Calculated properties

1. HfZr₂Se₂S₄ (#164): HSE calculated band gap 0.9 eV
2. Cs2HgCoCl6 (Fm-3m): r2SCAN+rVV10 largest atomic magnetic moment 2.56 μB, J_s 0.00 T
3. CrSbTe (#198): r2SCAN+rVV10 net magnetization 1.0 μB/atom
4. Rb2CeBr5 (Pnma): r2SCAN+U (remark: the magnetic order is undecided) largest atomic magnetic moment 1.00 μB, J_s 0.04 T, E(lowest non-FM order) − E(FM) 0.0 meV per magnetic atom
5. Cs₂CrBr₄ (#123): r2SCAN+U density 3.43 g/cm^3, signed distance to the hull of all other phases (positive above) 22 meV/atom
6. Ti₂TcO₆ (#162): r2SCAN+U density 5.15 g/cm^3, signed distance to the hull of all other phases (positive above) 62 meV/atom
7. Tl2SrO2F4 (Ccce): GGA-PBE density 7.22 g/cm^3, signed distance to the hull of all other phases (positive above) 14 meV/atom, atomisation energy per atom 3.92 eV/atom
8. Ta₅Ge₃ (#140): r²SCAN shear modulus 118 GPa, modulus of elasticity in tension 300 GPa
9. BaMnAs2 (P21/m): r²SCAN net magnetization 0.0 μB/atom
10. BaBeSi₂O₆ (#4), start: r²SCAN: G0W0@r2SCAN lowest direct r2SCAN+G0W0 bandgap 8.42 eV, G₀W₀/r²SCAN gap difference E_g(direct) − E_g(fundamental) 0.00 eV
11. TaNb₂Os₄Ir (#10): r²SCAN formation energy per atom -0.3 eV/atom
12. Pd₆Sn₂As (#189): r²SCAN calculated band gap 0.0 eV
13. EuHfIr₂Pt₄ (#139): r²SCAN shear modulus 106 GPa, modulus of elasticity in tension 276 GPa
14. Li2FeSiO4 (P21): HSE largest atomic magnetic moment 3.30 μB, J_s 0.00 T, E(lowest non-FM order) − E(FM) -18 meV per magnetic atom
15. K₂Ti(TeO₃)₃ (#176): r²SCAN net magnetization 0.0 μB/atom
16. HfBF (P-3m1): r2SCAN+rVV10 density 9.96 g/cm^3, signed distance to the hull of all other phases (positive above) 177 meV/atom, atomisation energy per atom 6.71 eV/atom, DOS at E_F 0.15 per eV per atom
17. Na₃Fe₅O₈ (#81): r2SCAN+rVV10 calculated smallest direct gap 0.69 eV
18. CeIr2 (Fd-3m): GGA-PBE atomic volume 18 Å³ per atom
19. Lu₂O₂IBr (#51): DD-r2SCANH with spin-orbit coupling smallest vertical gap relative to the band gap E_g, both from DD-r2SCANH 0.00 eV
20. NaAg2BiF6 (P21/c): r²SCAN density 6.11 g/cm^3, atomisation energy per atom 3.51 eV/atom
21. K₄Cu₄AlF₁₅ (#11): r²SCAN density 3.77 g/cm^3, signed distance to the hull of all other phases (positive above) 19 meV/atom, atomisation energy per atom 4.11 eV/atom
22. HoPt₂ (#227): GGA-PBE (remark: 4f moments left out) net magnetization 0.0 μB/atom [expt.: saturation moment per atom 2.96 μB]
23. cupric chloride (#88): r2SCAN+rVV10 maximum spin polarization of the current over all directions 0.0 %, maximal altermagnetic spin-splitting energy 0.00 eV, mean altermagnetic spin-splitting energy ⟨ΔE⟩ 0.000 eV, energy gain of the most stable altermagnetic configuration over the lowest non-altermagnetic one -9.2 meV per magnetic atom
24. NbMn₂B₄ (#71): r²SCAN largest atomic magnetic moment 2.37 μB, J_s 0.88 T, spin polarization ratio at the Fermi energy (absolute value) 26 %, E(lowest non-FM order) − E(FM) 62 meV per magnetic atom